First-principles data

Formula	Space group	Functional	Remark	Volume [Å3/atom]
SrHgBi	P63mc	PET-MAD-S 1.6 (machine-learned potential)	doubtful: it relaxed to a cell whose proportions differ from the given one's by over 8%	33